ZrRh<sub>5</sub>P (#123) by HSE06 → density of states within about 0.4 eV of the Fermi level 0.484 states/eV per atom
MnNiS4 (Imma), N substituting for S (next to 2 Mn and 1 Ni), 6.25% N by r2SCAN+rVV10 (remark: not the ground state) → density of states within about 0.4 eV of the Fermi level 0.285 states/eV per atom, spin polarisation near the Fermi level 3.05 %, net spin moment of the cell 10.65 μB, largest spin moment on one atom 2.982 μB